First-principles data

Formula; Space group; System; Method; Remark; Result
SiBrCl2(ads) on Si-terminated TiSi2(111), C54 phase; -; -; rev-vdW-DF2; -; "Bader net charge Q_ads -0.53 e; adsorbate-induced work function change, one adsorbate per 1.36 nm² 0.59 eV; top harmonic vibrational frequency of the adsorbed species 465 cm⁻¹"
formation of the LuH2⁺/H⁻ ion pair in electron collisions with free LuH3 molecules; -; -; B2GP-PLYP-D3(BJ)//ωB97X-D3(BJ); not checked against measurements; reaction threshold energy from thermochemistry at 0 K 8.84 eV
a-InGaZnO (In:Ga:Zn = 1:4:1) with one O atom replaced by Cl; -; 3-fold O site, pre-defect distances 1.83/1.87 Å to Ga and 2.25 Å to In; hybrid DFT (HSE06); "a learned potential made the glass; not checked against measurements; one site in one model"; E_CBM - E(+1/-1) -0.54 eV
elemental silicon-I; -; Ru interstitial, charge -1, spin 1/2, about D2d symmetry, nucleus: Si with 4 Si at 2.31 to 2.38 Å and 1 Ru at 2.44 Å, 2.44 Å from the atom with the most spin, mean of 4 alike; hybrid DFT (HSE06); the isotropic part lacks core polarization; "²⁹Si Fermi contact term -8.11 MHz; ²⁹Si dipolar hyperfine coupling T (A∥ = a_iso + 2T) -8.38 MHz"
a Si dangling bond (backed by one Ge, one O and one Si) near the interface of HfO2/SiO2 on Si0.5Ge0.5(001) strained to Si; -; 0.4 Å into the Si0.5Ge0.5 from interface 4, the lower (001) face of Si0.5Ge0.5 against SiO2, total charge 0, reaction: Si-H → bare Si + H in a nearby bond; HSE06 + transition-state theory with a kT/h prefactor; "one path at one site in one model; the bonds that change differ from those named; this method missed its lab check"; "base-10 logarithm of the zero-point-corrected forward rate in s⁻¹ at 125 °C -22.2; base-10 logarithm of the zero-point-corrected forward rate in s⁻¹ at 400 °C -7.6; log10 k_−1 (k_−1 in s⁻¹, reverse step, ZPE-corrected) at 125 °C 1.1; log10 k_−1 (k_−1 in s⁻¹, reverse step, ZPE-corrected) at 400 °C 6.2"
Ge-doped m-Hf0.5Zr0.5O2 (P21/c), 18.8 cat% Ge; -; fully relaxed Hf13Zr13Ge6O64 supercell, one special quasi-random structure; DFT (PBEsol); "not checked against measurements; the polar phase is strongly distorted; the monoclinic phase is strongly distorted"; relative energy (polar Pca2_1 phase = 0) -43.5 meV per formula unit
solid Ge3NH9 (SMILES [GeH3][N]([GeH3])[GeH3]); -; molecular solid, P-1, 2 f.u. per primitive cell, assumed isostructural with the silicon analogue; r2SCAN-D4//rev-vdW-DF2; the same calculation in rev-vdW-DF2 missed its lab check on differences between like compounds; "static energy of sublimation ΔE_sub, phonons and molecular vibrations excluded 52.2 kJ mol⁻¹; molar enthalpy of sublimation at T = 298 K 46.8 kJ mol⁻¹; D4 term of the sublimation energy excluding zero-point and thermal effects 32.6 kJ mol⁻¹"
Al(EtCp)I2 adsorbed on Al/Ir-terminated IrAl(110); -; -; RPBE//rev-vdW-DF2; the same calculation in rev-vdW-DF2 missed its lab check on binding energies; "adsorption free energy in the harmonic approximation at 200 °C and 10 Pa 0.01 eV; adsorption free energy in the harmonic approximation at 300 °C and 10 Pa 0.33 eV; adsorption free energy in the harmonic approximation at 400 °C and 10 Pa 0.65 eV"
bare (111)-oriented rhodium surface; -; C atom (bonded to 2 H, O and C) of intact adsorbed EtOH, adsorbed at an areal density of 1.01/nm²; r2SCAN on r2SCAN+rVV10 geometries; -; "ground-state Bader charge of C 0.45 e; q_Bader(C) with the core hole (hole charge included) -0.62 e; increase in the adsorbate's Bader electron population with the core hole (an overestimate of the charge transfer) 0.40"
N(CH3)2(ads) → CH3NCH2(ads) + H(ads) on the Mo(110) surface; -; -; RPBE//rev-vdW-DF2; -; energy barrier for the surface reaction from the adsorbed initial state 0.76 eV
gaseous IrCp(C2H4)2⁺; -; doublet, cation of: (cyclopentadienyl)bis(ethylene)iridium; ωB97X-D3(BJ); -; Hirshfeld spin population on each ethylene ligand 0.12
D022 Al3V; I4/mmm; r2SCAN structure; HSE06 + Boltzmann transport with a constant mean free path; "not checked against measurements; its Fermi surface is small, so slight doping could change this greatly"; "orbital contribution to the transverse MR ratio (3-axis avg., B·λ = 100 T·nm) 3.4 %; orbital contribution to the transverse MR ratio (3-axis avg., B·λ = 1000 T·nm) 120 %; longitudinal orbital magnetoresistance Δρ/ρ at Bℓ = 100 T nm, averaged over three axes 0.77 %; longitudinal orbital magnetoresistance Δρ/ρ at Bℓ = 1000 T nm, averaged over three axes 14 %"